Computed values

cleavage of the Si–O bond by HF in water for the SiF3-OSi(OH)3 cluster model of SiO2, associative path, 1 extra explicit water, 1 M etchant / B3LYP-D4/C-PCM (remark: this method missed its lab check; rough, as its top isn't a saddle) / free energy difference at 25 °C between the two points that fix the ωB97M-V barrier (upper minus lower): 55.5 kJ mol⁻¹
H3O⁺-driven hydrolytic Si–C bond breaking in aqueous solution for SiF3–C6H5, a cluster model of an unexposed or plasma-treated low-k film, 3 added explicit waters, c(etchant) = 1 mol/L, along the associative path / B3LYP-D4/C-PCM (remark: this method missed its lab check; probably too high, as the hydronium must stay beside the bond) / free energy difference at 25 °C between the two points that fix the ωB97M-V barrier (upper minus lower): 143.3 kJ mol⁻¹
aqueous cleavage of the Si-C bond of Si(OH)F2-CH2SiH3 (a cluster model of SiC or SiCO) by HF with H3O⁺, 3 additional explicit water molecules, 1 M preassociated etchant, associative pathway / B3LYP-D4/C-PCM (remark: this method missed its lab check) / free energy difference at 25 °C between the two points that fix the ωB97M-V barrier (upper minus lower): 163.1 kJ mol⁻¹
the aqueous cleavage of the Si-O bond of Si(CH3)2(OH)-OSiH3 (a cluster model of a low-k organosilicate) by HF with H3PO4, 3 further explicit waters, etchant at 1 mol/L, its parts already together, associative path / B3LYP-D4/C-PCM (remark: this method missed its lab check) / free energy difference at 25 °C between the two points that fix the ωB97M-V barrier (upper minus lower): 77.9 kJ mol⁻¹